Calculated properties

formula  case  functional  remark  IP − IP_bare (each from the bulk valence band edge and averaged over both faces) [eV]
vacuum-separated ZrO2 (111) slab containing 5 cation planes and constructed from the non-centrosymmetric orthorhombic structure (space group Pca2_1)  polar axis c, with 1 H2O taken up on each face and 1 × (H⁺ taken off on the positive face and H⁺ added on the negative face) per 46 Å² cell  one-shot HSE06 on r2SCAN+rVV10 orbitals and geometries  not checked against measurements; sensitive to the arrangement of H  -0.61
isolated slab with 8 metal-atom layers built from bulk P42/nmc HfO2 in the (112) orientation  indexed on a 3.6 × 3.6 × 5.2 Å cell, with 1 × (O replaced by NH) on each face per 36 Å² cell  one-shot HSE06 on r2SCAN+rVV10 orbitals and geometries  not checked against measurements; it may have no barrier to the lower form; sensitive to the arrangement of H; only metastable  1.10
substrate-free Hf0.5Zr0.5O2 film 5 cation layers thick, cut parallel to the (111) plane of the monoclinic P21/c crystal  Hf and Zr in alternate planes, with 4 × (O replaced by NH) on each face per 49 Å² cell  one-shot HSE06 on r2SCAN+rVV10 orbitals and geometries  not checked against measurements; sensitive to the arrangement of H  -1.63
self-standing TiO2(001) film of 6 cationic layers derived from the bulk brookite structure  indexed on a 9.2 × 5.4 × 5.1 Å cell, with 2 HF taken up on each face per 50 Å² cell  one-shot HSE06 on r2SCAN+rVV10 orbitals and geometries  not checked against measurements; sensitive to the arrangement of H  0.53